Computed values

r²SCAN+rVV10 predicts that an orthorhombic HfNb₂TiO₈(100) slab in Imm2, orthorhombic (10.1 Å thick film) (remark: doubtful: a label or description may not fit the structure that was computed) has a work function Φ of 3.91 eV.
HSE gives a tetragonal SrAu₂Ge₂(110) slab in P4/nmm, tetragonal (8.9 Å thick film) a work function Φ of 3.90 eV.
SCAN+rVV10 gives the (100) surface of In2Te in Cmcm (8.7 Å film) (remark: doubtful) a work function Φ of 4.28 eV.
BLYP predicts that a cubic WRu₂Al(110) slab in Fm-3m, cubic (8.6 Å thick film) has a work function Φ of 4.07 eV.
r²SCAN gives a trigonal Pt₂Au(0001) slab in P-3m1, trigonal (7.0 Å thick film) (remark: doubtful) a work function Φ of 6.07 eV.
HISS gives a tetragonal EuGa₄(100) slab in I4/mmm, tetragonal (6.5 Å thick film) a work function Φ of 4.17 eV.
HSE predicts that a monoclinic Y₃Ru₂Ge₄(010) slab in C2/m, monoclinic (6.4 Å thick film) has a work function Φ of 3.92 eV.
HSE gives a (010)-oriented surface of orthorhombic Ga (elemental gallium) in Cmcm, orthorhombic (8.0 Å thick film) (remark: doubtful) a work function Φ of 4.38 eV. Experimentally, Ga (orthorhombic, Cmce) has a work function of 4.2 eV.
optB86b-vdW predicts that an atomically thin sheet of monoclinic ordered WS₁.₅Te₀.₅ in Cm, monoclinic (number of layers: 3) (remark: doubtful) has a work function Φ of 5.87 eV.
r²SCAN+SOC gives a rhombohedral Hf₄C₃(11-20) slab in R-3m, rhombohedral (6.5 Å thick film) a work function Φ of 3.19 eV.
HISS predicts that a thin film exposing the (10-10) face of Hf₆Sn₂Ge (film thickness ~13 Å, plane indexed on the ordered lattice, Pb replacing the outermost Sn atoms) has a work function Φ of 3.99 eV.
r²SCAN+SOC predicts that a rhombohedral Ca₄La(11-20) slab in R-3m, rhombohedral (7.6 Å thick film) has a work function Φ of 2.79 eV.
HSE predicts that an orthorhombic Mo₃CoNi₂Si₃(010) slab in Imm2, orthorhombic (8.1 Å thick film) has a work function Φ of 4.57 eV.
v2-sregTM gives an orthorhombic Ti₆O(010) slab in Cmmm, orthorhombic (4.1 Å thick film) a work function Φ of 3.71 eV.
HSE gives a tetragonal SnTe₃(110) slab in P4/mmm, tetragonal (9.4 Å thick film) (remark: doubtful) a work function Φ of 4.43 eV.
r²SCAN+D3(BJ) predicts that the (100) surface of NbVB in I4/mmm (9.9 Å film) has a work function Φ of 3.99 eV.